DFT results

Task: estimate the SevenNet-0+D3(BJ) (machine-learned potential) result for Be2Zn3Se4Te [R3m] (-2% biaxial strain in the (11-20) plane).
Answer: lowest optical phonon at the zone centre (negative if imaginary) 35.20 cm⁻¹

Q: What does r2SCAN+rVV10 give for CaBi2O6 [P-31m] (+1% biaxial strain in the (0001) plane)?
A: The calculated band gap is 1.52 eV.

Q: What does HSE06 give for AuIrO2 [P63/mmc] (using the AuAlO2 cell parameters)?
A: The mean distance to the nearest neighbour is 1.981 Å and the mean distance from the Ir site to its 6 nearest neighbours is 1.979 Å.

Task: estimate the PBEsol result for diamond (C) (+1.5% shear deformation between [110] and [001]).
Answer: energy relative to the unstrained cell 2.259 meV/atom and shear stress 8.588 GPa

Task: estimate the PET-OMAD-S (machine-learned potential) result for TaPdSi [Pnma].
Answer: volume 14.7 Å³ per atom

Q: What does HSE06 give for HfNb2Au9 [P-3m1] (remark: doubtful: a missing or small moment may come from starting with too little spin, or none; without LO-TO splitting)?
A: The highest zone-center phonon frequency is 141 cm⁻¹.

Q: What does vdW-DF2 give for Sr2RhZn [Amm2]?
A: The volume is 30.0 Å³ per atom.

Q: What does r2SCAN50 give for BaIn2Te4 [P4/nbm]?
A: The calculated band gap is 3.62 eV.

Q: What does HSE06 give for Ni4InSb [C2/m] (using the Ni4AgSb cell parameters) (remark: doubtful: the k-mesh, or the interpolation on it, may be too coarse)?
A: The density of states within about 0.2 eV of the Fermi level is 0.390 states/eV per atom.

Task: estimate the MACE-MPA-0 (machine-learned potential) result for BaBi2Al2O7 [R32] (+1.5% biaxial strain in the (0001) plane).
Answer: volume 19.1 Å³ per atom

Q: What does TASK give for NaLiMgS2 [P3m1] (remark: doubtful)?
A: The hole mass (harmonic mean over directions) is 1.278 m_e.

Q: What does PBEsol give for LaRh3Al2 [P6/mmm]?
A: The resistivity times mean free path, ρλ (in the basal plane) is 21.45 10⁻¹⁶ Ω m², the resistivity times mean free path, ρλ (along c) is 5.483 10⁻¹⁶ Ω m², the Poisson's ratio (Hill average) is 0.279, the longitudinal speed of sound in a polycrystal is 5.582 km/s, the transverse speed of sound in a polycrystal is 3.090 km/s and the elastic Debye temperature is 397.7 K.